crystal, system, method, remark, thermochemical reaction threshold ΔE(0 K) [eV]
the gas-phase ion-pair formation e⁻ + GaCl2(NC4H8) → GaCl(NC4H8)⁺ + Cl⁻ + e⁻, ligand: pyrrolidino, r²SCAN-D4//ωB97X-D3(BJ), not checked against measurements, 7.84
the gas-phase ion-pair formation e⁻ + As(OMe)3 → As(OMe)2⁺ + OCH3⁻ + e⁻, -, ωB97M-V//ωB97X-D3(BJ), not checked against measurements, 8.72
reaction SiH₂ClI(g) + e⁻ → SiH₂I⁺(g) + Cl(g) + 2e⁻, -, PBE0-D3(BJ)//ωB97X-D3(BJ), not checked against measurements, 12.22
the gas-phase dissociative ionization e⁻ + Ir(C2H4)(CO) → Ir(CO) + C2H4⁺ + 2 e⁻, -, B2GP-PLYP-D3(BJ)//ωB97X-D3(BJ), not checked against measurements, 11.98